DFT results

tetragonal polymorph of ZrO2 (P42/nmc) with germanium replacing 6.25% of the host cations, Zr30Ge2O64 SQS supercell, one configuration, matched to the polar phase's (111) plane at -1% biaxial strain, own lowest-energy orientation | r2SCAN+rVV10 | average AIM (Bader) charge of Ge 2.50 e | average AIM (Bader) charge of Zr 2.70 e | average AIM (Bader) charge of O -1.34 e